First-principles data

With PBEsol on HSE06 geometries, we obtain for an O monovacancy in A-type lanthanum(III) oxide (charge +1, spin 1/2, on the O site with 6 La at a mean 2.73 Å, about D3d symmetry, nucleus: La with 7 O at 2.35 to 2.75 Å, 3.82 Å from the atom with the most spin, mean of 6 alike) (remark: the isotropic part lacks core polarization) a ¹³⁹La isotropic hyperfine coupling constant of 12.6 MHz and a ¹³⁹La dipolar hyperfine term A_dip (A∥ = A_iso + 2A_dip) of 0.16 MHz.